Calculated properties

Calculations on the (031) NiCo₂ surface in Immm with r2SCAN meta-GGA yield a work function of 5.05 eV. With r2SCAN meta-GGA, we obtain for the (001) NiPSe surface in Pbca a work function of 4.90 eV.